First-principles data

When the reaction O-H* + Ga2Cl6 → O-Ga2Cl5* + HCl (first ligand exchange) on hydroxylated α-Al2O3(0001) with 15.3 bridging OH/nm² (1.37 nm² cell) is calculated with rev-vdW-DF2//r2SCAN+rVV10 (remark: r2SCAN+rVV10 missed its lab check on barriers; a barrierless path may exist; a higher saddle may lie on the way; other bonds change too; the path ends above the lowest product, and the step's own rise may be far lower), the overall barrier (largest rise from any state to a later one, desorption included) is 1.29 eV.
We ran RPBE ΔSCF on r2SCAN+rVV10 geometries on a surface Al atom (bonded to 6 Al, and to N of the adsorbate; 0.7 Å above the adsorbate-free surface's top heavy atom) beside the adsorbed product of the step SiH3(NiPr2) → SiH3* + NiPr2* on clean (111) surface of aluminum (coverage 0.91 per nm²) (remark: its lab check passed, but had no case like this; the product may have lower forms) and found that its core-level Al 2p3/2 binding energy (from the Fermi level, calibrated to one measured line) is 72.74 eV and its core-level Al 2p3/2 binding-energy shift (relative to the substrate's own line) is 0.10 eV.
When outward migration of C at the C54-phase TiSi2(131) surface with mixed Si/Ti termination (axes a < b < c, 1.4 C atoms/nm², from its most stable site up to 2.15 Å deep to that on the surface) is calculated with rev-vdW-DF2 (remark: not checked against measurements; a host atom moved far off its site; a lower minimum on the inner side makes the barrier from there higher; the highest saddle may be that of a move along the surface; the saddle leads to a state with a displaced host atom), the overall barrier (without zero-point energy) is 0.38 eV.
When B on Si's site with added H near the interface of Si3N4 on Si(001) (9.3 Å into the Si from interface 1) is calculated with HSE06 (remark: one site in one model; shallow levels aren't counted), the stable charge across the gap of Si is 0.00 e.
We ran r2SCAN+rVV10 on r2SCAN geometries on the recoil ejection of Ru from the surface of initially clean Ru(0001) surface with O at a coverage of 7.9 × 10¹⁴ cm⁻² (kick along the outward normal to the Ru atom, which has 9 Ru-Ru and 2 Ru-O bonds to the surface and lies 1.16 Å below the highest atom, 0.76 nm² cell at 0 K) (remark: the same calculation in r2SCAN missed its lab check on differences between elements' cohesive energies) and found that its frozen-atom removal energy (to take neutral Ru far away with every atom frozen) is 9.35 eV.
When TiO2 (P42/mnm, tetragonal) (rutile-type structure, in shear on (001) along [010], other stresses relaxed) is calculated with PBEsol, the true shear stress (at 1.4% shear strain) is 1.67 GPa.
When a surface Zr atom (bonded to 6 O, and to O of the adsorbate; 1.6 Å below the adsorbate-free surface's top heavy atom) beside intact adsorbed butanal on hydroxylated (-111) surface of monoclinic ZrO2 with 4.5 bridging OH groups per nm² (coverage 0.75 per nm²) is calculated with r2SCAN ΔSCF on r2SCAN+rVV10 geometries (remark: its lab check passed, but had no case like this; a bond of the surface opens; less sure for a transition metal in a compound), the core-level Zr 3d5/2 binding-energy shift (relative to the substrate's own line) is -0.06 eV, the initial-state part of the Zr 3d5/2 shift (relative to the substrate's own line) is -0.17 eV and the final-state (screening) part of the Zr 3d5/2 shift (relative to the substrate's own line) is 0.11 eV.
When Ge_P-doped InAlP2 (P-4m2) at 6.25% site fraction, 1.4×10²¹ Ge/cm³ (ordered alloy, periodic array of neutral dopants, at the undoped r2SCAN lattice, no spin-orbit coupling) is calculated with LAK on r2SCAN geometries (remark: not checked against measurements; its carriers are neither clearly free nor bound), the energy of the conduction valley at 0.21 of the way from Γ to Z relative to the band edge (undoped host) is 0.137 eV, the change on doping in the energy of the conduction valley at 0.21 of the way from Γ to Z relative to the band edge is 0.001 eV, the energy of the conduction valley at R relative to the band edge (undoped host) is 0.324 eV and the change on doping in the energy of the conduction valley at R relative to the band edge is 0.000 eV.
When Mo5Si3 (I4/mcm, tetragonal) (W5Si3-type structure, in tension along [100], other stresses relaxed) is calculated with RPBE, the true tensile stress (at 15% tensile strain) is 22.3 GPa, the true tensile stress (at 17.5% tensile strain) is 22.7 GPa, the true tensile stress (at 20% tensile strain) is 22.7 GPa and the true tensile stress (at 22.5% tensile strain) is 22.1 GPa.
When gaseous P(NH2)(OtBu)2⁻ (doublet, in loosely held pieces, anion of: aminobis(tert-butoxy)phosphine) is calculated with ωB97X-D3(BJ) (remark: the ion is at best metastable), the zero-point energy is 7.485 eV.
When an interstitial Ar atom in rutile GeO2 (P42/mnm, tetragonal) (in the lowest form on its migration path) is calculated with HSE06 (remark: not checked against measurements), the lowest principal value of the elastic dipole (positive if it expands the crystal) (charge 0) is 16.4 eV, the middle principal value of the elastic dipole (positive if it expands the crystal) (charge 0) is 38.3 eV and the highest principal value of the elastic dipole (positive if it expands the crystal) (charge 0) is 38.3 eV.
When the etch step (*N)2(*NH)Si(NH2) + HF(g) + H2O(g) → (*N)2(*NH)SiF + H2O(g) + NH3(g) (HF replacing NH2, with H2O as the proton's relay) on β-Si3N4(0001) surface with 6.0 NH2 and 6.0 NH groups per nm² (1.50 nm² cell) is calculated with transition-state theory on ωB97M-V//r2SCAN+rVV10 (remark: r2SCAN+rVV10 missed its lab check on barriers; a lower path may exist), the log10 of the rate constant of crossing the barrier in s⁻¹ (from the adsorbed state, 25 °C) is -6.5, the log10 of the rate constant of crossing the barrier in s⁻¹ (from the adsorbed state, 250 °C) is 2.1 and the log10 of the rate constant of crossing the barrier in s⁻¹ (from the adsorbed state, 600 °C) is 6.7.
We ran LAK on r2SCAN geometries on an O atom (bonded to 2 In and 2 Zn; 3.37 Å from the defect) at an O vacancy holding one H (charge +1; as H on metal; the missing O was bonded to 1 Ga and 3 Zn; nearest metals Zn at 2.0 Å, Zn at 2.2 Å, Ga at 2.3 Å, Zn at 2.7 Å and Zn at 3.3 Å) in amorphous In-Ga-Zn oxide (In:Ga:Zn = 2:1:2) (remark: such values missed their lab check; a learned potential made the glass) and found that its quadrupole coupling C_Q of ¹⁷O is -1.13 MHz.
When a pair made of a vacancy on the Ga sublattice and a Hf substitutional on In in InGaZnO4 (P2/m, monoclinic) (with its cations ordered, on the In site with 6 O neighbours at a mean 2.19 Å, net spin 1 μB at charge +1 and 2 μB at charge 0, in a metastable form at charge +1) is calculated with r2SCAN + one-dimensional multiphonon theory with HSE06 coupling (remark: may be a broken-symmetry spin state; one charge is never the lowest (negative U); one charge would lose its carrier to a band; such values missed their lab check badly, and real capture can be far faster), the direct multiphonon capture cross-section at 300 K (hole capture at charge 0) is 4.7e-18 cm².
We ran HSE06 on r2SCAN geometries on an O atom (bonded to 2 Ga and 1 Zn; 3.54 Å from the defect) at interstitial H (charge -1; as H on metal; nearest metals In at 1.9 Å, Ga at 1.9 Å, Zn at 2.6 Å, Ga at 2.8 Å and Zn at 3.1 Å) in amorphous 1:4:1 indium-gallium-zinc oxide (remark: such values missed their lab check; a learned potential made the glass; usually not the lowest form at this charge; includes a lasting rearrangement of the glass) and found that its quadrupole coupling C_Q of ¹⁷O is 3.82 MHz.
We ran transition-state theory on r2SCAN+rVV10 on an isolated Co adatom on a 1T-PtS2 monolayer (remark: this method missed its lab check on barriers; may depend on the cell and k-mesh; assumes that the spin changes freely along the path) and found that its rate per path of hopping in the easiest direction (25 °C) is 1.3e+09 s⁻¹, its rate per path of hopping in the easiest direction (100 °C) is 6.9e+09 s⁻¹, its rate per path of hopping in the easiest direction (250 °C) is 4.5e+10 s⁻¹ and its rate per path of hopping in the easiest direction (400 °C) is 1.3e+11 s⁻¹.
When the oxygen vacancy with an added hydrogen atom near the interface of SiO2 deposited on the polar faces of GaN (1.4 Å into the amorphous SiO2 from interface 2, the N face, (000-1), of GaN against SiO2) is calculated with HSE06 (remark: one site in one model; one charge is only metastable; the passivant doesn't stay bonded at the defect; this method missed its lab check), the transition level above valence band of GaN (+1/0) is 4.33 eV.
When Nb migration by the vacancy mechanism in RuSi (Pm-3m) (on Ru's site, paired with a vacancy of Ru) is calculated with r²SCAN (remark: not checked against measurements; may not be converged with the cell's size), the solute-vacancy binding energy (positive if they attract) is -0.08 eV.
We ran RPBE//r2SCAN+rVV10 on initially bare Si(100), with buckled dimers (p(2×2)), after adsorbing 1.7 I per nm² (1.18 nm² cell) (remark: r2SCAN+rVV10 missed its lab check on level shifts) and found that its shift of the vacuum level from the unmodified surface (against the potential deep in the slab) is 0.12 eV.
We ran HSE06 on r2SCAN+rVV10 geometries on SrZrO3 (perovskite, 8 f.u. cell, 1 Cd in place of Sr) (stress-free, space group Pm) (remark: not checked against measurements) and found that its theoretical band gap is 5.29 eV.
When an ordered monolayer of the thiol C6H6S (R-SH → RS* + H*, R = phenyl, H* on a surface anion) on bare hexagonal La2O3(0001) is calculated with BEEF-vdW on rev-vdW-DF2 geometries (remark: not checked against measurements; a small difference, which magnifies errors; at one density or more, includes a rearrangement of the surface), the reaction energy per added molecule (on going from 2.99 to 3.74 per nm², negative if favourable) is -2.8 eV and the reaction energy per added molecule (on going from 3.74 to 4.99 per nm², negative if favourable) is 1.6 eV.
When the cleavage of adsorbed (CH3)3CNH2 to adsorbed CH3C(CH2)(CH3)NH2 plus adsorbed H on Mo(110) precovered to 1.1 PhMe per nm² (1.75 nm² cell) is calculated with harmonic transition-state theory on rev-vdW-DF2 (remark: this method missed its lab check on clean surfaces' barriers; may be too fast, as any rise to the separated fragments isn't counted), the log10 of the forward rate constant in s⁻¹ (200 °C) is 6.8, the log10 of the forward rate constant in s⁻¹ (300 °C) is 7.7 and the log10 of the forward rate constant in s⁻¹ (400 °C) is 8.4.
We ran r2SCAN+rVV10 on the band of the Si-O stretch of OH bonded to Si (mixed with the motion of the slab's own bonds; the higher in wavenumber of 2 such; 3 modes per cell) at the reacting site before the step O-Hf(C5H5)2Cl* + H2O → O-Hf(C5H5)2(OH)* + HCl (earlier: HfCp2Cl2 binds at O-H and loses Cl as HCl) on α-cristobalite SiO2(101) with 4.9 single silanols per nm² (1.6 nm² cell) (remark: such values missed their lab check in r2SCAN+rVV10) and found that its harmonic wavenumber (intensity-weighted mean) is 955 cm-1 and its harmonic wavenumber with D in place of H is 935 cm-1.
When vacancy-assisted Pd migration in Ti2AlC (P63/mmc, hexagonal) (on Al's site, paired with a vacancy of Al) is calculated with PBEsol on r2SCAN geometries (remark: not checked against measurements), the solute-vacancy binding energy (positive if they attract) is 0.18 eV.